DFT-r2SCAN gives a V_{Al} (q = 0) center in Nb2Al (#140) (24-atom cell) a mean outward shift of the defect site's first shell of neighbours of -0.090 Å and a largest shift of a host atom of 0.117 Å. DFT-r2SCAN predicts that a neutral Ag vacancy (8-fold site) in Ca2Ag3Ga4Al (P-4m2) (30-atom cell) has a mean outward shift of the defect site's first shell of neighbours of -0.099 Å and a largest shift of a host atom of 0.227 Å. DFT-r2SCAN predicts that a V_{Pt} (q = 0) center in PtPd3In4 (#146) (32-atom cell) has a mean outward shift of the defect site's first shell of neighbours of -0.051 Å and a largest shift of a host atom of 0.092 Å. r2SCAN+D3(BJ) gives a neutral Bi-on-Ti antisite in Hf3TiBi4 (Pmmn) (32-atom cell) a mean outward shift of the defect site's first shell of neighbours of 0.164 Å and a largest shift of a host atom of 0.304 Å. DFT-r2SCAN gives a V_{Si} (q = 0) center (site 2 of 3) in Ca2TaPt3Si4 (#115) (40-atom cell) a mean outward shift of the defect site's first shell of neighbours of 0.062 Å and a largest shift of a host atom of 0.069 Å. r2SCAN+D3(BJ) gives a Te_{Se} (q = 0) center (site 6 of 7) in Pt3ZrTeSe7 (#156) (36-atom cell) a mean outward shift of the defect site's first shell of neighbours of 0.064 Å and a largest shift of a host atom of 0.072 Å. DFT-r2SCAN predicts that a neutral Al-on-Pd antisite in Mg3Pd4Al (I4/mmm) (32-atom cell) (remark: doubtful: a label or description may not fit the structure that was computed) has a mean outward shift of the defect site's first shell of neighbours of 0.035 Å. r2SCAN+D3(BJ) gives a neutral Ga vacancy (site 5 of 6) in Ga6TeSe5 (P3m1) (36-atom cell) a mean outward shift of the defect site's first shell of neighbours of -0.659 Å and a largest shift of a host atom of 2.122 Å. DFT-r2SCAN gives a V_{In} (q = 0) center (site 2 of 5) in Ca3YIn12 (#123) (32-atom cell) a mean outward shift of the defect site's first shell of neighbours of -0.081 Å and a largest shift of a host atom of 0.318 Å. r2SCAN+D3(BJ) gives a Se_{Br} (q = 0) center in AuSe6Br2 (#2) (27-atom cell) a mean outward shift of the defect site's first shell of neighbours of -0.111 Å and a largest shift of a host atom of 0.836 Å. DFT-r2SCAN predicts that a V_{P} (q = 0) center (site 1 of 5) in In3Al3P5Sb (#8) (36-atom cell) has a mean outward shift of the defect site's first shell of neighbours of -0.048 Å and a largest shift of a host atom of 0.471 Å. DFT-r2SCAN predicts that a V_{Ga} (q = 0) center in LaGaSe2 (#5) (32-atom cell) has a mean outward shift of the defect site's first shell of neighbours of 0.028 Å and a largest shift of a host atom of 0.177 Å.